First-principles data

According to r²SCAN+rVV10, MoCl5 adsorbed on a full inhibitor layer of CF3C2H4SH (bound by CF3C2H4SH → C3H4SF3* + ½ H2; 5.6 per nm²), less one molecule per cell, on bare (100) face of TiN (1.78 nm² supercell) (remark: its electronic state is in doubt) has a shortest distance from the molecule's Cl to an inhibitor's H of 2.58 Å, a precursor Mo height relative to the top of the undisturbed layer (highest heavy atom) of 2.3 Å and a Bader charge of the adsorbate of -0.20 e.
According to r²SCAN+rVV10, MoO2Cl2 adsorbed on a full inhibitor layer of butylphosphonic acid (bound by BuPO3H2 → PC4H10O3* + ½ H2; 4.8 per nm²), less one molecule per cell, on bare Pt(111) (1.67 nm² cell) (remark: the reference layer relaxed to a lower form) has a shortest distance from the molecule's Cl to an inhibitor's H of 2.05 Å, a shortest distance from the molecule's Mo to an inhibitor's O of 2.10 Å, a precursor Mo height relative to the top of the undisturbed layer (highest heavy atom) of -1.7 Å and a Bader charge of the adsorbate of -0.16 e.